Computed values

DFT (PBEsol) predicts that layered hexagonal (held flat) AlN with Zn on 8.33% of the cation sites and Hf on 8.33% of the cation sites (clamped to the wurtzite phase's (0001) plane at -1% biaxial strain, one quasi-random Al40Zn4Hf4N48 cell) (remark: not checked against measurements) has a total energy relative to the wurtzite-structure film of 393.4 meV per formula unit.
r2SCAN+rVV10 gives layered hexagonal AlN co-doped with 16.7 cat% Ca and 16.7 cat% Hf, held flat (pinned to the wurtzite polymorph's (0001) surface mesh, biaxial in-plane strain of +1%, cation disorder from a single Al32Ca8Hf8N48 SQS) (remark: not checked against measurements) a total energy relative to the wurtzite-structure film of 252.7 meV per formula unit.
DFT (PBEsol) gives layered hexagonal GaN co-doped with 8.33 cat% Mg and 8.33 cat% Hf, held flat (pinned to the wurtzite polymorph's (0001) surface mesh, biaxial in-plane strain of +2%, cation disorder from a single Ga40Mg4Hf4N48 SQS) (remark: not checked against measurements) a total energy relative to the wurtzite-structure film of 325.1 meV per formula unit.
r2SCAN meta-GGA gives planar-constrained hexagonal h-GaN with 33.3% of the cations replaced by Gd (pinned to the wurtzite polymorph's (0001) surface mesh, biaxial in-plane strain of 0%, cation disorder from a single Ga32Gd16N48 SQS) (remark: not checked against measurements) a total energy relative to the wurtzite-structure film of 344.4 meV per formula unit.